{"formula": "otherwise H-covered Si0.5Ge0.5(001)-2×1, strained to the lattice of Si (−2.0%)", "case": "reaction SiH2Cl2(g) → SiH2Cl* + Cl* (dissociative adsorption) at the two atoms of one dimer (bare Si and bare Si), 2.36 nm² cell", "xc": "r2SCAN+rVV10", "remark": "this method missed its lab check on barriers; one random arrangement of the alloy", "barrier height referenced to the adsorbed state [eV]": 0.07, "TS energy vs. separated reactants [eV]": -0.32, "energy barrier of the reverse step [eV]": 2.06, "maximum uphill energy along the reaction pathway, from any state to any later one [eV]": 0.07}
{"formula": "unrelaxed (coherent) Si0.75Ge0.25(001)-(2×1) layer with the in-plane lattice of Si, −1.0% strain, Cl-terminated surface", "case": "reaction SiCl2(g) + Cl* → SiCl3* (insertion in a surface bond) at a surface Si atom, in-plane supercell area 2.36 nm²", "xc": "ωB97M-V//r2SCAN+rVV10", "remark": "not checked against measurements; one random arrangement of the alloy", "barrier height referenced to the adsorbed state [eV]": 0.49, "TS energy vs. separated reactants [eV]": 0.19, "energy barrier of the reverse step [eV]": 1.69, "maximum uphill energy along the reaction pathway, from any state to any later one [eV]": 0.49}
{"formula": "β-Si3N4(0001) with NH2 and NH coverages of 6.0 and 6.0 nm⁻²", "case": "etch step (*N)2SiF2 + HCOOH(g) → (*N)SiF2(OCHO) + *NH (HCOOH breaking the Si-N back bond; once the site has reacted with 1 HF; the site also has a dative bond to *NH2), A_cell = 1.50 nm²", "xc": "HSE06-D3(BJ)//r2SCAN+rVV10 with a ωB97M-V cluster correction", "remark": "r2SCAN+rVV10 missed its lab check on barriers", "E_act (adsorbed reactants → TS) [eV]": 3.27, "ETS (relative to separated reactants) [eV]": 2.48}
{"formula": "SiOCH, modeled as methylated amorphous SiO2 with 2.8 Si-CH3 and 1.4 OH per nm²", "case": "reaction O-H* + Si(nBu)(OH)3 → O-Si(nBu)(OH)2* + H2O (Si(nBu)(OH)3 = butyltrihydroxysilane), in-plane cell area 1.45 nm²", "xc": "ωB97M-V//r2SCAN+rVV10", "remark": "r2SCAN+rVV10 missed its lab check on barriers; one patch of a glass that a learned potential made; the slab may have a lower form", "surface reaction barrier starting from the adsorbed state [eV]": 1.42, "apparent activation energy relative to the separated reactants [eV]": 0.25}
{"formula": "amorphous HfO2 surface with an OH density of 6.7 nm⁻²", "case": "reaction WCl5 → WCl4* + Cl*, in-plane cell area 1.19 nm²", "xc": "r2SCAN+rVV10", "remark": "this method missed its lab check on barriers; a higher saddle may lie on the way; includes a rearrangement of the surface; one patch of a glass that a learned potential made; other bonds change too", "surface reaction barrier starting from the adsorbed state [eV]": 0.38}
{"formula": "Si(100)-(2×1), with one Cl on each dimer atom", "case": "reaction Cl* + Si2H6 → SiH3* + SiH3Cl, 1.18 nm² cell", "xc": "ωB97M-V//r2SCAN+rVV10", "remark": "r2SCAN+rVV10 missed its lab check on barriers; a higher saddle may lie on the way; a lower, reacted state exists; the saddle covers only part of the step", "surface reaction barrier starting from the adsorbed state [eV]": 2.38}
{"formula": "Ru(0001) with 1.0 O per nm² on its terrace", "case": "etch step *RuO + *O → RuO2(g) (the Ru is an adatom, and takes O from the terrace), 1.01 nm² cell", "xc": "RPBE//r2SCAN+rVV10", "remark": "not checked against measurements; a higher saddle may lie on the way; a structure isn't fully relaxed; its electronic state is in doubt; the saddle may be that of another motion", "barrier height [eV]": 0.50, "reverse activation barrier relative to the adsorbed products [eV]": 0.13}
{"formula": "amorphous Al2O3 surface with an OH density of 7.2 nm⁻²", "case": "reaction O-H* + GeCl4 → O-GeCl3* + HCl, in-plane cell area 1.11 nm²", "xc": "optB88-vdW//r2SCAN+rVV10", "remark": "r2SCAN+rVV10 missed its lab check on barriers; includes a surface proton's move; one patch of a glass that a learned potential made; the slab has a lower form", "surface reaction barrier starting from the adsorbed state [eV]": 0.22}
{"formula": "GaN(0001) with H background coverage around the reaction site", "case": "reaction NH2* + H* → NH* + H2(g) (elimination from an adsorbed fragment; the group's H leaves with the other site's H) at two neighbouring top atoms (Ga-NH2 and Ga-H), H-covered to 0.75 monolayer, 1.05 nm² periodic surface cell", "xc": "r2SCAN+rVV10", "remark": "not checked against measurements; the surface rearranged as it relaxed", "forward activation energy [eV]": 1.93, "Ea,rev (from adsorbed products) [eV]": 0.69}
{"formula": "AlN(0001) surface with three quarters of its outermost Al atoms capped by NH2 and the remainder by NH3", "case": "etch step *Al + *NH2 + HF(g) → *Al-F + NH3(g) (HF turning NH2 into NH3), A_cell = 1.00 nm²", "xc": "HSE06-D3(BJ)//r2SCAN+rVV10", "remark": "not checked against measurements; a higher saddle may lie on the way; the polar slab has an unscreened field; the saddle covers only a later part of the step", "barrier height above the first point on the reaction path [eV]": 1.62, "ETS (relative to separated reactants) [eV]": 0.79}
{"formula": "GaN(0001) with H background coverage around the reaction site", "case": "reaction NH2* + H* → NH3(g) (recombinative desorption) at two neighbouring top atoms (Al-NH2 and Ga-H), H-covered to 0.75 monolayer, 1.05 nm² periodic surface cell", "xc": "rev-vdW-DF2//r2SCAN+rVV10", "remark": "r2SCAN+rVV10 missed its lab check on barriers", "forward activation energy [eV]": 1.21, "Ea,rev (from adsorbed products) [eV]": 0.45, "energetic span δE, max(Ej − Ei) with state j after state i, desorption included [eV]": 2.74}
{"formula": "hydroxylated m-ZrO2(-111) with 4.5 bridging OH/nm²", "case": "reaction O-H* + RuCpEt(CO)2 → O-Ru(C5H5)(CO)2* + C2H6 (RuCpEt(CO)2 = dicarbonyl(cyclopentadienyl)(ethyl)ruthenium), in-plane cell area 1.33 nm²", "xc": "r2SCAN+rVV10", "remark": "this method missed its lab check on barriers; the saddle may be that of another motion", "surface reaction barrier starting from the adsorbed state [eV]": 1.80, "apparent activation energy relative to the separated reactants [eV]": 0.84}
{"formula": "clean (110) facet of W", "case": "reaction PhCOOH → C7H5O2* + H* (by O-H scission; PhCOOH = benzoic acid), in-plane cell area 1.13 nm²", "xc": "RPBE//r2SCAN+rVV10", "remark": "r2SCAN+rVV10 missed its lab check on barriers", "surface reaction barrier starting from the adsorbed state [eV]": 0.39, "apparent activation energy relative to the separated reactants [eV]": -1.09}
{"formula": "bare p(2×2)-reconstructed Ge(100) surface (buckled dimers)", "case": "etch step PF3(g) → F (on 1 Ge) + PF2 (on 1 Ge) (PF3 breaking its P-F bond), A_cell = 1.28 nm²", "xc": "rev-vdW-DF2//r2SCAN+rVV10", "remark": "not checked against measurements; a higher saddle may lie on the way", "E_act (adsorbed reactants → TS) [eV]": 0.42, "ETS (relative to separated reactants) [eV]": -0.10, "Ea (reverse) [eV]": 0.30}
{"formula": "AlOF (amorphous)", "case": "ligand transfer F* + Sn(acac)2 → acac* + SnF(acac), which hands acac to a top Al atom (originally bonded to 4 F and 2 O), 1.39 nm² slab cell", "xc": "HSE06-D3(BJ)//r2SCAN+rVV10", "remark": "r2SCAN+rVV10 missed its lab check on barriers; a lower path may exist; crowded by its periodic images; one site of one small amorphous model; the saddle covers only part of the step; the saddle may be that of another motion; the starting site has a lower form", "E(TS) − E(adsorbed state) [eV]": 2.16, "ETS relative to the separated reactants [eV]": 0.21, "reverse barrier from an intermediate [eV]": 0.35}
{"formula": "otherwise H-capped (000-1) surface of the 4H polytype of SiC", "case": "reaction SiH2Cl* + H* → SiH2* + HCl(g) (elimination from an adsorbed fragment; the group's Cl leaves with the other site's H, and its Si atom bonds to that site) at two neighbouring top atoms (C-SiH2Cl and C-H), A_cell = 0.98 nm²", "xc": "r2SCAN+rVV10", "remark": "not checked against measurements", "activation energy Ea [eV]": 2.89, "activation barrier for the reverse reaction, starting from the adsorbed products [eV]": 0.30}
{"formula": "amorphous Ta2O5 surface with an OH density of 4.7 nm⁻²", "case": "reaction BuPO3H2 → O2P(OH)Bu* + H* (by O-H scission; BuPO3H2 = butylphosphonic acid), in-plane cell area 1.27 nm²", "xc": "HSE06-D3(BJ)//r2SCAN+rVV10", "remark": "r2SCAN+rVV10 missed its lab check on barriers; one patch of a glass that a learned potential made; the slab has a lower form", "surface reaction barrier starting from the adsorbed state [eV]": 0.27, "apparent activation energy relative to the separated reactants [eV]": -2.01}
{"formula": "bare Al(111)", "case": "etch step ClF3(g) → Cl (on 1 Al) + 2 F (each on 1 Al) + F (on 2 Al) (ClF3 breaking its Cl-F bond), 1.10 nm² cell", "xc": "r2SCAN+rVV10", "remark": "not checked against measurements; no saddle was found", "forward activation energy, relative to the initial state (IS) [eV]": 0.00}
{"formula": "amorphous Si2N2O with 1.7 NH2, 3.4 OH and 3.4 NH per nm²", "case": "reaction N-H* + Si2H6 → N-SiH3* + SiH4, 1.18 nm² cell", "xc": "ωB97M-V//r2SCAN+rVV10", "remark": "r2SCAN+rVV10 missed its lab check on barriers; its edge-sharing tetrahedra may be unusually reactive; one patch of a glass that a learned potential made; the slab has a lower form", "surface reaction barrier starting from the adsorbed state [eV]": 1.81, "apparent activation energy relative to the separated reactants [eV]": 1.26}
{"formula": "amorphous TiO2 with 4.1 OH per nm²", "case": "reaction O-H* + Ru(tmm)(CO)3 → O-Ru(CO)3(tmm·H)* (Ru(tmm)(CO)3 = tricarbonyl(trimethylenemethane)ruthenium), 1.46 nm² cell", "xc": "rev-vdW-DF2//r2SCAN+rVV10", "remark": "r2SCAN+rVV10 missed its lab check on barriers; one patch of a glass that a learned potential made", "surface reaction barrier starting from the adsorbed state [eV]": 1.03, "apparent activation energy relative to the separated reactants [eV]": 0.35}
{"formula": "hydrogen-covered Si(001)-(2×1) surface, apart from the reaction site, with one antimony atom in the nearest equivalent top-layer site that has no bond to the reaction site", "case": "reaction SiHCl3(g) → SiHCl2* + Cl* (dissociative adsorption) at the two atoms of one dimer (bare Si and bare Si), no hydrogen adsorbed on antimony, 2.36 nm^2 supercell", "xc": "RPBE//r2SCAN+rVV10", "remark": "r2SCAN+rVV10 missed its lab check on barriers", "barrier height referenced to the adsorbed state [eV]": 0.29, "TS energy vs. separated reactants [eV]": 0.42, "energy barrier of the reverse step [eV]": 1.94, "maximum uphill energy along the reaction pathway, from any state to any later one [eV]": 0.42}
{"formula": "otherwise H-covered Si(001)-2×1", "case": "reaction Si2H6(g) → SiH3* + SiH3* (dissociative adsorption; SiH3 goes to the P atom and SiH3 to the Si atom) at the two atoms of one dimer (bare Si and bare P), 2.36 nm² cell", "xc": "HSE06-D3(BJ)//r2SCAN+rVV10 with a CCSD(T) cluster correction", "remark": "r2SCAN+rVV10 missed its lab check on barriers", "barrier height referenced to the adsorbed state [eV]": 0.73, "TS energy vs. separated reactants [eV]": 0.20, "maximum uphill energy along the reaction pathway, from any state to any later one [eV]": 0.73}
{"formula": "Cu(100) with its terrace covered by 1.0 I per nm²", "case": "etch step *CuI + *I → CuI2(g) (the Cu is an adatom, and takes I from the terrace), 1.01 nm² slab cell", "xc": "rev-vdW-DF2//r2SCAN+rVV10", "remark": "not checked against measurements; a higher saddle may lie on the way", "barrier height [eV]": 0.15, "reverse activation barrier relative to the adsorbed products [eV]": 0.08}
{"formula": "a-MoO3 surface (4.1 OH nm⁻²) representing the native oxide of molybdenum", "case": "reaction O-H* + HfCp2Cl2 → O-Hf(C5H5)2Cl* + HCl (HfCp2Cl2 = dichlorobis(cyclopentadienyl)hafnium), in-plane cell area 1.46 nm²", "xc": "r2SCAN+rVV10", "remark": "this method missed its lab check on barriers; from a constrained structure, not a true saddle; one patch of a glass that a learned potential made", "surface reaction barrier starting from the adsorbed state [eV]": 0.02, "apparent activation energy relative to the separated reactants [eV]": -1.01}
{"formula": "Nb(110) with its terrace covered by 3.3 F per nm²", "case": "etch step *NbF2 + *F → NbF3(g) (the Nb is an adatom, and takes F from the terrace), 1.23 nm² slab cell", "xc": "r2SCAN+rVV10", "remark": "not checked against measurements", "barrier height [eV]": 0.73, "reverse activation barrier relative to the adsorbed products [eV]": 0.09}